Simulation summary

YRh4Si2 (space group P42/mnm), Ga substituting for Si, 1 in 8; DFT-LDA (remark: doubtful: it includes the strain energy of another functional's geometry); ΔE_sub 1.0 eV
CaVAs2O8 (space group C2/m, monoclinic); DFT (PBEsol); unit-cell edge length a 8.020 angstrom; unit-cell parameter b 5.477 angstrom; c-axis length 6.965 angstrom; D_calc 4.006 g/cm3; average nearest-neighbor distance ⟨dNN⟩ 1.760 angstrom; conventional unit-cell parameter β 91.61 degrees
cesium gold selenide (CsAuSe3) (space group C2/c, monoclinic), (010) surface, slab thickness = 13.1 Å; HISS; ionization potential (IP) 6.1 eV
BaNiCu2 intermetallic (space group R-3m, rhombohedral); r2SCAN meta-GGA; heat of formation 0.0 eV/atom
hafnium zirconium nitride (HfZr5N6) (space group P-6m2, hexagonal), neutral antisite Zr on the Hf sublattice (Zr_Hf), supercell size: 48 atoms; HSE06 hybrid DFT; average DOS within approximately ±0.4 eV of the Fermi level 0.196 states/eV per atom
nickel gold selenide (Ni2AuSe3) (space group P-3m1, trigonal), Ag incorporated on the Au sublattice (Ag_Au), 1 out of 6; DFT (PBEsol); ΔE_sub -0.1 eV
LaTi2Ga4 intermetallic (space group I4/mmm, tetragonal), (100) surface, slab thickness = 10.3 Å; vdW-DF3-opt2; calculated band gap Eg 0.0 eV
MgCu2SiS4 (space group I-42m); DFT (PBEsol); calculated minimum direct band gap 1.643 eV [experiment: MgCu2SiS4 (orthorhombic, Pmn21): band gap = 3.2 eV]
Ni2CuSn intermetallic (space group P4/mmm, tetragonal), neutral antisite Cu on the Sn sublattice (Cu_Sn), 32-atom supercell, referenced to the pure elements; r2SCAN-L (remark: doubtful: it includes the strain energy of another functional's geometry); defect formation enthalpy ΔHf 0.2 eV
silver cadmium indium selenide (AgCdInSe3) (space group Cm, monoclinic); DFT (PBEsol); incompressibility 53 GPa
titanium platinum telluride (TiPt3Te8) (space group P-3m1, trigonal), Sb incorporated on the Pt sublattice (Sb_Pt) (site 1 of 2), 1 out of 12; PET-OMAD-S (machine-learned potential) (remark: doubtful: it includes the strain energy of another functional's geometry); ΔE_sub 1.3 eV
Sc2CoGa intermetallic (space group Fm-3m, cubic), (110) surface, slab thickness = 6.8 Å; r2SCAN meta-GGA (remark: not the ground state); magnetization M 0.2 μB per atom